Simulation summary

Ni at the Σ3 (112)[1-10] symmetric tilt grain boundary in bcc Mo, one solute atom per 0.73 nm² | DFT (PBEsol) (remark: the same calculation in r2SCAN missed its lab check) | energy change on moving the solute from a substitutional site in bulk Mo to the most stable segregation site: -0.41 eV
Co at the Mo(001)/TiN(001) coincidence interface, substituting for Mo 3.1 Å from the interface plane, one solute atom per 0.79 nm², matched at 8:9 surface cells, rotated by 45°, TiN strained by -0.7% and -0.7% | r2SCAN meta-GGA (remark: not checked against measurements; an idealized interface, with no sites tried inside the TiN) | ΔE_seg (bulk Mo substitutional reference, negative = exothermic segregation): -0.62 eV
Ti at the Mo/β-Si3N4 coincidence phase boundary, (110) plane of Mo against (0001) plane of β-Si3N4, substituting on the most compressed Mo site, one solute atom per 1.05 nm², matched at 15:2 surface cells, rotated by 19.5°, Si3N4 strained by 3.6% and 1.5% | r2SCAN meta-GGA (remark: not checked against measurements; an idealized interface, with no sites tried inside the Si3N4) | ΔE_seg (bulk Mo substitutional reference, negative = exothermic segregation): -0.66 eV
tungsten at the coincidence-lattice interface of molybdenum (110) with the oxygen-terminated (0001) face of α-quartz SiO2, substituting on the most compressed Mo site, one solute atom per 1.19 nm², matched at 17:6 surface cells, rotated by 4.7°, SiO2 strained by -0.9% and -4.3% | r2SCAN meta-GGA (remark: not checked against measurements; an idealized interface, with no sites tried inside the SiO2; the partner has distorted) | ΔE_seg (bulk Mo substitutional reference, negative = exothermic segregation): 0.38 eV